Calculated properties

According to r2SCAN meta-GGA, gold indium gallium antimonide (Au3InGaSb) (P21/m, monoclinic) has a lattice constant a of 7.750 Å, a lattice constant b of 3.874 Å, a lattice constant c of 8.266 Å, a density of 12.03 g/cm³, a mean distance to the nearest neighbour of 2.725 Å and a β of the conventional cell of 93.87 °.
According to r2SCAN meta-GGA, calcium tin oxide (Ca6Sn2O) (Fm-3m, cubic) has a lattice constant a of 9.833 Å.
According to r2SCAN meta-GGA, a Pb substitutional on Li in lithium iron chloride (LiFeCl4) (I-4, tetragonal) (1 of 5 replaced) has a lattice constant a of 5.543 Å, a lattice constant c of 10.75 Å, a mean distance from the doped site to its 4 nearest neighbours of 2.783 Å and a change in volume per atom of 4.336 %.
At the HSE06 hybrid DFT level, Se substituting for Br (5-fold site) in CsBeBr3 (C2/m) (1 in 24) shows a lattice constant a of 12.18 Å, a lattice constant b of 9.562 Å, a lattice constant c of 6.117 Å, a mean distance from the doped site to its nearest neighbour of 2.168 Å and a change in volume per atom of 0.168 %.